{"compound": "zinc-containing Σ = 7 (321)[-111] symmetrical tilt boundary in face-centred cubic Ir", "system": "substitutional at Ir site, 1.21 solute atoms/nm²", "method": "r2SCAN", "closest Zn-Ir approach [angstrom]": 2.51, "Bader charge on the zinc solute [e]": 0.65, "normal expansion relative to the clean grain boundary [angstrom]": 0.00}